crystal	symmetry	method	result	experiment
gaspéite (nickel(II) carbonate)	-	PBE+U	lattice constant a 4.654 Å; lattice constant c 14.90 Å	a = 4.612, c = 14.735 Å (calcite type)
Ag	Fm-3m	GGA-PBEsol	mean Fermi velocity 14.17 10⁵ m/s; shear modulus (Hill average) 34.34 GPa; Young's modulus (Hill average) 93.75 GPa; elastic constant C11 140.0 GPa; elastic constant C12 103.9 GPa; elastic constant C44 52.68 GPa	shear modulus = 28 GPa (single crystal), Young's modulus = 76 GPa (fcc), C11 = 120 GPa (fcc, single crystal, 298 K), C12 = 93.4 GPa (A1, single crystal, 298 K, adiabatic), C44 = 46 GPa (cubic, single crystal, 298 K)